First-principles data

We ran DFT (LDA) on polar orthorhombic (Pca21) ZrO$_2$ with Gd on 6.25% of the cation sites and compensating vacancies on 1.56% of the O sites ((111) film at -1% biaxial strain, one quasi-random Zr30Gd2O63 cell, single domain, axis 1 the long one and 3 along the polarization as counted from fluorite) (remark: not checked against measurements; the polar phase is strongly distorted; functionals disagree widely) and found that its piezoelectric constant d33,f of a clamped film (along its normal) is 1.01 pm/V.
We ran DFT-PBEsol on polar orthorhombic (Pca21) HfO$_2$ with Al on 12.5% of the cation sites and compensating vacancies on 3.12% of the O sites (stress-free, one quasi-random Hf28Al4O62 cell, single domain, axis 1 the long one and 3 along the polarization as counted from fluorite) (remark: not checked against measurements; a more distorted form of the stress-free polar phase is lower) and found that its piezoelectric constant d33,f of a clamped film (along c) is -7.17 pm/V.